Simulation summary

Formula  Space group  System  Method  Theoretical shear strength [GPa]  Critical shear strain γ_c at peak stress [%]
RbSiN2H  Pca2_1  plane: (0 1 0), along: 1 0 0  r2SCAN+rVV10  2  10